## Nb2Te3 [C2/m], (010) surface, 7.3 Å film
hybrid DFT (HSE06) results
remark: doubtful: it includes the strain energy of another functional's geometry
surface energy: 0.74 J/m2

## SnSi3C2Ge2 [P3m1], In substituting for Si (next to 3 C and 1 Ge), 1 in 12
AM05 results
density of states within about 0.4 eV of the Fermi level: 0.085 states/eV per atom

## TiPtO4 [I4_1md], (110) surface plane, 13.8 Å film
vdW-DF2 results
remark: doubtful: it includes the strain energy of another functional's geometry
surface energy: 1.37 J/m2

## CaPt2B2C [I4/mmm], neutral Pt self-interstitial (Pt(i)), 30-atom cell, from the pure elements
DFT (PBEsol) results
formation energy: 2.87 eV

## CoPtNi2Al2 [P4mm]
HSE12s results
density of states within about 0.2 eV of the Fermi level: 0.284 states/eV per atom
spin polarisation near the Fermi level: -5.40 %
largest spin moment on one atom: 1.992 μB

## LaTlSSe [R3m], (11-20) surface, 4.3 Å film
DFT (PBEsol) results
surface energy: 0.49 J/m2

## cubic Cu3N, As substituting for Cu (As(Cu)), 1 in 24
hybrid DFT (HSE06) results
remark: doubtful: it includes the strain energy of another functional's geometry
substitution energy: 2.82 eV

## LaPt4Pd [P-6m2], In substituting for Pd (In(Pd)), 1 in 6
DFT (r2SCAN) results
substitution energy: -0.14 eV